Calculated properties

formula  case  functional  remark  result
the reaction Co(CO)3(NO)* → Co(CO)3* + NO* on Si-terminated CoSi2(111) precovered with 2.7 O per nm²  1.12 nm² cell  harmonic transition-state theory on optB88-vdW//rev-vdW-DF2  the same calculation in rev-vdW-DF2 missed its lab check on clean surfaces' barriers; the surface itself rearranges; DFT didn't follow the whole path  lg(k_fwd/s⁻¹) at 200 °C 4.8; lg(k_fwd/s⁻¹) at 300 °C 6.1; lg(k_fwd/s⁻¹) at 400 °C 7.0; 300 °C reverse rate constant per site at unit coverages, log10(k/s⁻¹) -9.4; log10 of the reactive sticking probability at 300 °C, assuming no blocking by the layer -5.4
I⁻ formation from gaseous SiF2I2 by electron-induced ion-pair dissociation, leaving SiF2I⁺  -  r2SCAN-D4//ωB97X-D3(BJ)  not checked against measurements  thermodynamic threshold energy at 0 K 8.33 eV
HfCp(NMe2)3 adsorbed on hydroxylated wurtzite ZnO(10-10), with 3.0 terminal OH, 3.0 bridging OH and 3.0 H2O per nm²  coverage 0.75 per nm², reacted: HfC11H24N3 (with H from the surface, on O)  HSE06-D3//r2SCAN+rVV10  not checked against measurements; other products may be lower  reactive adsorption energy from the gas (negative if exothermic) -1.36 eV
a Si dangling bond (backed by three C) near the interface of SiO2 on 4H-SiC(11-20)  0.8 Å into the 4H-SiC from interface 1, total charge 0, reaction: Si• + H2 → Si-H + H  RPBE  one path at one site in one model; the end is hardly a minimum; the same calculation in HSE06 missed its lab check  FS energy referenced to the separated reactants, neutral dangling bond and gas-phase H2 1.14 eV